First-principles data

Q: What does r2SCAN shifted to the HSE06 gap give for TaRhGe (F-43m)?
A: The refractive index at long wavelengths is 4.03, the electronic permittivity is 16.2, the refractive index at 589 nm is 4.85, the onset of direct absorption at 1 per μm is 2.25 eV, the calculated onset above band gap is 0.52 eV and the onset of direct absorption at 10 per μm is 2.56 eV.

Task: estimate the r2SCAN+rVV10 shifted to the HSE06 gap result for CuZrF6·4H2O (P21/c).
Answer: refractive index at long wavelengths 1.45, electronic permittivity 2.10, refractive index at 589 nm 1.45, birefringence at long wavelengths 0.037, birefringence at 589 nm 0.038 and Abbe number 95

Task: estimate the r2SCAN+rVV10 shifted to the HSE06 gap result for C20H10N4O2 (P-1).
Answer: refractive index at long wavelengths 2.12, electronic permittivity 4.49, refractive index at 589 nm 2.67, birefringence at long wavelengths 0.901, birefringence at 589 nm 2.080 and onset of direct absorption at 1 per μm 1.84 eV

Task: estimate the r2SCAN+U shifted to the HSE06 gap result for pyrochlore Hg2Ni2SF6.
Answer: refractive index at long wavelengths 1.88, electronic permittivity 3.52, refractive index at 589 nm 1.92, Abbe number 31, onset of direct absorption at 1 per μm 4.30 eV and calculated onset above band gap 1.14 eV

Task: estimate the r2SCAN+rVV10 shifted to the HSE06 gap result for C11H13FN2O5 (P-1).
Answer: refractive index at long wavelengths 1.67, electronic permittivity 2.78, refractive index at 589 nm 1.70, birefringence at long wavelengths 0.266, birefringence at 589 nm 0.302 and Abbe number 33

Task: estimate the r2SCAN shifted to the HSE06 gap result for AgBS2O8 (P4/ncc).
Answer: refractive index at long wavelengths 1.67, electronic permittivity 2.77, refractive index at 589 nm 1.68, birefringence at long wavelengths 0.020, birefringence at 589 nm 0.020 and Abbe number 79

Q: What does r2SCAN shifted to the HSE06 gap give for TlErF4 (Cmcm)?
A: The refractive index at long wavelengths is 1.59, the electronic permittivity is 2.52, the refractive index at 589 nm is 1.61, the birefringence at long wavelengths is 0.019, the birefringence at 589 nm is 0.021 and the Abbe number is 42.

Q: What does r2SCAN shifted to the HSE06 gap give for Li2ZnCl4 (Pnma)?
A: The refractive index at long wavelengths is 1.71, the electronic permittivity is 2.93, the refractive index at 589 nm is 1.73, the birefringence at long wavelengths is 0.029, the birefringence at 589 nm is 0.031 and the Abbe number is 48.

Q: What does r2SCAN shifted to the HSE06 gap with spin–orbit coupling give for SrMg2Bi2 (C2/m)?
A: The refractive index at long wavelengths is 3.88, the electronic permittivity is 15.1, the refractive index at 589 nm is 4.52, the birefringence at long wavelengths is 0.701, the birefringence at 589 nm is 0.876 and the onset of direct absorption at 1 per μm is 0.54 eV.

Q: What does r2SCAN shifted to the HSE06 gap give for Na2Hg2IrO6 (C2/m)?
A: The refractive index at long wavelengths is 2.33, the electronic permittivity is 5.44, the refractive index at 589 nm is 3.25, the birefringence at long wavelengths is 0.657, the birefringence at 589 nm is 2.093 and the onset of direct absorption at 1 per μm is 2.08 eV.

Q: What does r2SCAN shifted to the HSE06 gap give for YMgInS4 (Imma)?
A: The refractive index at long wavelengths is 2.35, the electronic permittivity is 5.53, the refractive index at 589 nm is 2.49, the birefringence at long wavelengths is 0.054, the birefringence at 589 nm is 0.047 and the onset of direct absorption at 1 per μm is 1.85 eV.

Task: estimate the r2SCAN shifted to the HSE06 gap result for melilite-type La2Be2GeO7.
Answer: refractive index at long wavelengths 1.86, electronic permittivity 3.46, refractive index at 589 nm 1.89, birefringence at long wavelengths 0.035, birefringence at 589 nm 0.037 and Abbe number 52